- CuPt in P$\bar{6}$m2, (11$\bar{2}$0) face, 5.5 Å film: PW91 (remark: doubtful) density of states within about 0.2 eV of the Fermi energy 0.709 states/eV per atom
- BiSbTe3 in R-3m, sheet, 2 layers: SevenNet-0+D3(BJ) (machine-learned potential) cleavage energy E$_{cl}$ 0.43 J m⁻²
- PbZrPBr in Pmn2$_1$, isolated sheet, 1 layer: PBE+D3(BJ) density of states within about 0.2 eV of the Fermi energy 0.422 states/eV per atom
- Pd$_4$Te$_5$Se$_3$ in P3m1: DFT-PBEsol calculated E$_{gap}$ 0.00 eV
- SnPbSTe in R3m: PET-MAD-S 1.6 (machine-learned potential) volume per atom 29.8 Å^3/atom
- CuGaInO$_4$ in R3m: DFT-r2SCAN (remark: doubtful) density of states within about 0.4 eV of the Fermi energy 0.156 states/eV per atom, spin polarization near E$_F$ -88.64 %
- ZrHf$_2$S$_3$Se$_3$ in Cm: PBE+D3(BJ) a-axis lattice constant 13.42 angstrom, b-axis length 3.668 angstrom, c-axis length 8.724 angstrom, D$_{calc}$ 6.260 g cm⁻³, average nearest-neighbor distance ⟨d$_{NN}$⟩ 2.577 angstrom, cell angle beta (conventional cell) 105.2 deg
- Sn$_2$SiGe$_7$ in Cm, neutral $\mathrm{V_{Sn}}$ center (next to 3 Ge and 1 Si), 30-atom cell, from the pure elements: DFT-r2SCAN defect formation energy 2.89 eV